Calculated properties

At the ωB97M-V//ωB97X-D3(BJ) level, gaseous CoBr(CO)3⁻ (anion of: bromotricarbonylcobalt) shows a ground-state spin multiplicity of 2.
At the ωB97M-V//ωB97X-D3(BJ) level, gaseous Rh(acac)3⁺ (cation of: tris(acetylacetonato)rhodium) shows a ground-state spin multiplicity of 2.
According to ωB97M-V//ωB97X-D3(BJ), gaseous MoOCl3⁺ (cation of: trichlorooxomolybdenum) has a ground-state spin multiplicity of 1.
At the ωB97M-V//ωB97X-D3(BJ) level, gaseous MoCp2⁻ (anion of: bis(cyclopentadienyl)molybdenum) shows a ground-state spin multiplicity of 2.
At the ωB97M-V//ωB97X-D3(BJ) level, gaseous RuI(CO)2⁺ (cation of: dicarbonyliodoruthenium) shows a ground-state spin multiplicity of 1.
At the ωB97M-V//PBE0-D3(BJ) level, gaseous Fe(CO)4(PH3) shows a ground-state spin multiplicity of 1.
According to ωB97M-V//ωB97X-D3(BJ), gaseous MnBr(CO)5⁻ (anion of: bromopentacarbonylmanganese) has a ground-state spin multiplicity of 2.
At the ωB97M-V//ωB97X-D3(BJ) level, gaseous HfCp (name: (cyclopentadienyl)hafnium) shows a ground-state spin multiplicity of 2.